First-principles data

PBEsol on HSE06 geometries predicts that a vacancy of Ga next to interstitial F in wurtzite GaN (P63mc) (charge -1, spin 1/2, about C1 symmetry, nucleus: Ga with 4 N at 1.93 to 1.95 Å, 1.93 Å from the atom with the most spin) (remark: the sign means little, as η is near 1) has a ⁶⁹Ga nuclear quadrupole coupling eQV_zz/h of 8.46 MHz.